Relaxed structures from a DFT study of these cases:
- solid Fe(C5H4Br)(C5H5) (C5H4Br has SMILES Brc1ccc[cH-]1); molecular crystal
- gaseous Fe(C5H4Br)(C5H5) (C5H4Br has SMILES Brc1ccc[cH-]1)

They can include metastable forms, forms that only their symmetry keeps from distorting, and reference structures, such as a clean host or a free molecule. Many lattices were held, and may come from another functional.

The crystal (Fe(C5H4Br)(C5H5)), relaxed in rev-vdW-DF2 with the lattice free:
{"group": "P2_1/c", "cell": {"a": 7.468, "b": 11.576, "c": 20.261, "beta": 90.03}, "sites": [["Br", "4e", 0.182, 0.0665, 0.8616], ["Br", "4e", 0.2978, 0.0697, 0.0655], ["C", "4e", 0.0418, 0.1647, 0.6664], ["C", "4e", 0.0735, 0.2153, 0.1532], ["C", "4e", 0.0792, 0.6748, 0.0256], ["C", "4e", 0.1183, 0.7078, 0.5083], ["C", "4e", 0.1479, 0.0978, 0.6213], ["C", "4e", 0.1833, 0.6009, 0.9835], ["C", "4e", 0.1991, 0.2095, 0.0998], ["C", "4e", 0.2202, 0.1865, 0.3249], ["C", "4e", 0.2462, 0.1757, 0.5797], ["C", "4e", 0.2466, 0.7089, 0.4557], ["C", "4e", 0.2512, 0.7358, 0.6928], ["C", "4e", 0.2774, 0.2191, 0.8656], ["C", "4e", 0.2864, 0.673, 0.9403], ["C", "4e", 0.2867, 0.6624, 0.2311], ["C", "4e", 0.3208, 0.0872, 0.3453], ["C", "4e", 0.3659, 0.6455, 0.7165], ["C", "4e", 0.4114, 0.2417, 0.4111], ["C", "4e", 0.4237, 0.6896, 0.2782], ["C", "4e", 0.4381, 0.121, 0.398], ["C", "4e", 0.4731, 0.6917, 0.7691], ["Fe", "4e", 0.0199, 0.7047, 0.929], ["Fe", "4e", 0.4863, 0.2183, 0.3158], ["H", "4e", 0.0124, 0.1419, 0.1781], ["H", "4e", 0.0171, 0.1472, 0.4372], ["H", "4e", 0.05, 0.6311, 0.7965], ["H", "4e", 0.0559, 0.6314, 0.5295], ["H", "4e", 0.1227, 0.1916, 0.2852], ["H", "4e", 0.1502, 0.0039, 0.6179], ["H", "4e", 0.1585, 0.7286, 0.6516], ["H", "4e", 0.1802, 0.5069, 0.983], ["H", "4e", 0.2253, 0.5777, 0.2245], ["H", "4e", 0.3009, 0.6334, 0.4308], ["H", "4e", 0.3129, 0.0018, 0.3229], ["H", "4e", 0.3367, 0.1536, 0.5395], ["H", "4e", 0.3748, 0.644, 0.901], ["H", "4e", 0.3751, 0.5588, 0.6959], ["H", "4e", 0.4212, 0.1462, 0.7044], ["H", "4e", 0.4648, 0.5659, 0.077], ["H", "4e", 0.4814, 0.2059, 0.9475], ["H", "4e", 0.4825, 0.6301, 0.3137]]}

A free molecule (1 Br, 10 C, 1 Fe and 9 H atoms), relaxed in rev-vdW-DF2:
21
pbc="F F F"
H 1.53 0.965 2.139
H 1.951 -1.588 1.321
H 1.172 2.502 -0.063
H 1.875 -1.62 -1.389
H 1.407 0.912 -2.244
H -1.307 -2.168 -1.293
H -1.231 -2.135 1.416
H -1.754 0.381 -2.154
H -1.632 0.434 2.239
Br -2.173 2.737 0.028
C 1.583 0.624 1.108
C 1.804 -0.725 0.675
C 1.406 1.439 -0.057
C 1.764 -0.742 -0.757
C 1.518 0.596 -1.209
C -1.451 -1.293 -0.661
C -1.411 -1.276 0.772
C -1.678 0.045 -1.123
C -1.612 0.073 1.213
C -1.772 0.877 0.039
Fe 0.009 -0.038 0

A free molecule (1 Br, 10 C, 1 Fe and 9 H atoms), relaxed in rev-vdW-DF2:
21
pbc="F F F"
H 1.325 2.095 1.41
H 1.791 -0.476 2.13
H 1.206 2.2 -1.296
H 1.951 -1.963 -0.134
H 1.589 -0.313 -2.248
H -1.641 0.363 2.298
H -2.003 2.015 0.182
H -1.198 -2.15 1.339
H -1.784 0.53 -2.094
Br -1.255 -2.655 -1.859
C 1.474 1.258 0.731
C 1.718 -0.1 1.111
C 1.409 1.313 -0.699
C 1.808 -0.886 -0.084
C 1.617 -0.013 -1.203
C -1.636 0.068 1.251
C -1.828 0.943 0.131
C -1.395 -1.254 0.755
C -1.707 0.171 -1.071
C -1.437 -1.179 -0.675
Fe -0.004 0.033 0.027
